First-principles data

PBEsol run on ordered KTa0.5Nb0.5O3 (space group P4/mmm) (remark: doubtful) finished: effective mass of electrons = 0.40 m_e
PBE run on CuO (space group P4_2/mmc), at 2 GPa finished: unit-cell edge length a = 2.928 angstrom, c-axis lattice parameter = 5.156 angstrom, density ρ = 5.978 g/cm3, mean nearest-neighbour distance = 1.950 angstrom, distance from copper to the closest atom in its first coordination shell = 1.950 angstrom, longest Cu–neighbour distance in the first coordination sphere = 1.950 angstrom [experiment: CuO (tenorite, C2/c) at ambient pressure: density = 6.5 g/cm³ (mineral specific gravity)]
HSE06@PBE run on ordered Cd0.5Zn0.5Ga2O4 (space group F-43m) finished: calculated electronic band gap = 3.6 eV
PBE run on ordered LiTa0.5Nb0.5O3 (space group Pmm2) finished: calculated electronic band gap = 1.9 eV